PBEsol on HSE06 geometries run on beta-Si3N4, V_{N} center, charge +2, spin 1/2, on the N site with 3 Si at a mean 1.73 Å, about Cs symmetry, nucleus: Si with 4 N at 1.72 to 1.76 Å, 2.96 Å from the atom with the most spin, mean of 4 alike (remark: this charge is never the stable one) finished: local spin population from Voronoi analysis = 0.003 electrons
DD-PBE0 on HSE06 geometries run on Si, Zn_{Si}-H_{i} associate, charge 0, spin 1/2, about C1 symmetry, nucleus: Zn with 1 H at 1.75 Å and 3 Si at 2.33 to 2.39 Å, part of the defect, 2.39 Å from the atom with the most spin (remark: probably depends on the cell's size) finished: local spin population from Voronoi analysis = 0.090 electrons
r²SCAN on HSE06 geometries run on α-quartz SiO2 in P3221, vacancy of Si next to interstitial Li, charge -2, spin 1/2, about C1 symmetry, nucleus: Si with 4 O at 1.59 to 1.65 Å, 3.59 Å from the atom with the most spin (remark: HSE06, which gave the structure, may spread the hole too far) finished: local spin population from Voronoi analysis = 0.010 electrons
r²SCAN on HSE06 geometries run on zinc-blende SiGe in F-43m, vacancy of Ge next to interstitial F, an ordered alloy, charge -1, spin 1, about Cs symmetry, nucleus: Ge with 3 Si at 2.39 to 2.42 Å, with the most spin, mean of 3 alike finished: local spin population from Voronoi analysis = 0.305 electrons
PBEsol on HSE06 geometries run on monoclinic HfO2 in P21/c, B on Hf's site, charge +1, spin 1, about C1 symmetry, nucleus: Hf with 7 O at 2.03 to 2.25 Å, 6.3 Å from the atom with the most spin (remark: a lower, rearranged state exists) finished: local spin population from Voronoi analysis = 0.009 electrons
PBEsol on HSE06 geometries run on rutile SnO2 in P4_2/mnm, Ga_{Sn} center, charge +1, spin 1, about C2v symmetry, nucleus: Sn with 6 O at 2.05 to 2.09 Å, 3.57 Å from the atom with the most spin, mean of 4 alike (remark: not a gapped ground state in this method) finished: local spin population from Voronoi analysis = -0.001 electrons
r²SCAN on HSE06 geometries run on sinoite (Si2N2O), F_{O}-V_{Si} associate, charge -1, spin 1, about C1 symmetry, nucleus: Si with 1 O at 1.62 Å and 3 N at 1.68 to 1.74 Å, 1.68 Å from the atom with the most spin finished: local spin population from Voronoi analysis = 0.003 electrons
r²SCAN on HSE06 geometries run on 4H-SiC in P63mc, Cu on Si's site, 4H polytype, charge -2, spin 1/2, on the hexagonal site of Si, about Cs symmetry, nucleus: Si with 4 C at 1.82 to 1.90 Å, 3.08 Å from the atom with the most spin, mean of 4 alike finished: local spin population from Voronoi analysis = 0.001 electrons
r²SCAN on HSE06 geometries run on GaAs, N_{i} center, charge 0, spin 1/2, about C2v symmetry, nucleus: Ga with 1 N at 1.92 Å and 3 As at 2.42 to 2.56 Å, 3.01 Å from the atom with the most spin, mean of 2 alike finished: local spin population from Voronoi analysis = 0.012 electrons
r²SCAN on HSE06 geometries run on cubic C in Fd-3m, V_{C}-V_{C} associate, charge 0, spin 1, about C2 symmetry, nucleus: C with 3 C at 1.50 to 1.51 Å, 2.64 Å from the atom with the most spin, mean of 2 alike (remark: the ground state is unsure; may be spin-contaminated) finished: local spin population from Voronoi analysis = -0.307 electrons
PBEsol on HSE06 geometries run on HfSiO4 in I41/amd, vacancy of Si, charge -2, spin 1, about C2 symmetry, nucleus: Hf with 8 O at 2.05 to 2.27 Å, 2.05 Å from the atom with the most spin, mean of 2 alike (remark: this charge is never the stable one) finished: local spin population from Voronoi analysis = -0.001 electrons
HSE run on Ge, V_{Ge}-F_{i} associate, at the measured lattice, charge -2, spin 1/2, about C1 symmetry, nucleus: Ge with 4 Ge at 2.45 to 2.46 Å, 2.46 Å from the atom with the most spin (remark: probably depends on the cell's size; sensitive to the k-mesh) finished: local spin population from Voronoi analysis = 0.045 electrons, s contribution to the site's PAW-sphere spin magnetisation = 0.004 electrons, site-projected net spin of p character (PAW sphere) = 0.017 electrons, atomic d spin population ρ_d (PAW sphere) = 0.002 electrons
DD-PBE0 on HSE06 geometries run on bixbyite In2O3 in Ia-3, N_{O}-Si_{In} associate, charge +3, spin 1/2, on the In site with 6 O at a mean 2.19 Å, about C1 symmetry, nucleus: Si with 4 O at 1.73 to 1.82 Å and 1 N at 1.79 Å, part of the defect, 1.79 Å from the atom with the most spin finished: local spin population from Voronoi analysis = 0.000 electrons
PBEsol on HSE06 geometries run on monoclinic HfZrO4 in Pc, H_{i} center, polar orthorhombic phase, Hf and Zr in alternate (001) planes, charge 0, spin 1/2, about C1 symmetry, nucleus: Zr with 7 O at 2.05 to 2.25 Å, 3.53 Å from the atom with the most spin (remark: this charge is never the stable one) finished: local spin population from Voronoi analysis = 0.027 electrons
PBEsol on HSE06 geometries run on InP, V_{In} center, charge -2, spin 1/2, about C3v symmetry, nucleus: In with 4 P at 2.55 to 2.58 Å, 2.56 Å from the atom with the most spin, mean of 3 alike finished: local spin population from Voronoi analysis = 0.007 electrons
HSE run on GaP, V_{P} center, charge +2, spin 1/2, about C3v symmetry, nucleus: Ga with 3 P at 2.31 Å, with the most spin, mean of 3 alike (remark: this charge is never the stable one) finished: local spin population from Voronoi analysis = 0.179 electrons, s contribution to the site's PAW-sphere spin magnetisation = 0.006 electrons, site-projected net spin of p character (PAW sphere) = 0.073 electrons, atomic d spin population ρ_d (PAW sphere) = 0.002 electrons
HSE run on C-type Y2O3, O_{i} center, charge -1, spin 1/2, about C1 symmetry, nucleus: Y with 6 O at 2.24 to 2.32 Å, 3.96 Å from the atom with the most spin (remark: this charge is never the stable one) finished: local spin population from Voronoi analysis = 0.001 electrons, site-projected net spin of p character (PAW sphere) = 0.002 electrons, f component of the site's PAW-sphere spin magnetisation = 0.001 electrons
HSE run on theta-Al2O3, V_{Al} center, charge -2, spin 1/2, on the Al site with 4 O at a mean 1.77 Å, about Cs symmetry, nucleus: Al with 4 O at 1.75 to 1.77 Å, 4.31 Å from the atom with the most spin, mean of 2 alike finished: local spin population from Voronoi analysis = 0.001 electrons